formula	symmetry	functional	transverse sound velocity v_t of the polycrystalline aggregate [km/s]	θ_D^el [K]
ordered KAl0.5In0.5Te2	I-42m, tetragonal	PET-OMat-S+D3(BJ) (machine-learned potential)	1.630	169.3
ordered WTaSe0.5S0.5Te3	Pm, monoclinic	MACE-MPA-0 (machine-learned potential)	1.324	146.3
Zr2Sc4VTe2	Amm2	PET-MAD-S 1.6 (machine-learned potential)	2.607	306.5
CsRbPdCl6	F-43m, cubic	DFT-PBEsol	1.418	154.8
Sr6SnPbO2	Fm-3m	MACE-MPA-0 (machine-learned potential)	2.564	278.3
ordered Zn0.2Cd0.8S0.8Se0.2	Cm, monoclinic	PET-MAD-S 1.6 (machine-learned potential)	1.929	222.0
Ba2BiPbO6	C2/m, monoclinic	MACE-MPA-0 (machine-learned potential)	2.027	264.9
Rb2KF3	C2/c, monoclinic	PET-MAD-S 1.6+D3(BJ) (machine-learned potential)	2.135	258.2